Nb-doped Ru(0001) (one substitutional dopant, site 4.2 Å below the surface) was studied in r²SCAN+rVV10 on rescaled rev-vdW-DF2 geometries (remark: the same calculation in rev-vdW-DF2 missed its lab check on pure metals), where its E_sub (Nb replacing Ru, solid Nb and Ru as references) equals -0.53 eV.